Simulation summary

transition-state theory on r2SCAN+rVV10 predicts that the reaction Ru(dmpd)* + H2 → RuH(dmpd)* + H* (with that H on an atom that held the fragment) on amorphous HfO₂ with 6.7 OH/nm² after O-H* + Ru(dmpd)2 → O-Ru(dmpd)* + Hdmpd (A = 1.19 nm², P = 10 Pa) (remark: not checked against measurements; one patch of a glass that a learned potential made; the precursor's own reaction is doubtful; the product can fall back, so it assumes a further step that takes 1 s; the product is barely a minimum) has a log10(r_net / s⁻¹) per site at 150 °C, competing reactions neglected of -17.8, a log10(r_net / s⁻¹) per site at 250 °C, competing reactions neglected of -16.4, a log10(r_net / s⁻¹) per site at 350 °C, competing reactions neglected of -15.5 and a log10(r_net / s⁻¹) per site at 450 °C, competing reactions neglected of -14.9.